Simulation summary

crystal, symmetry, functional, ΔH_f [eV per atom]
TiTaS4, P-6m2, PBE+D3(BJ), -1.2